DFT results

When CsEuS₂ in R3̄m, no. 166 is calculated with DFT-HSE06, the max. atomic spin moment m_s is 6.009 μB.
We ran r2SCAN+rVV10 on CoO8Cl2 in R-3 and found that its max. atomic spin moment m_s is 2.661 μB.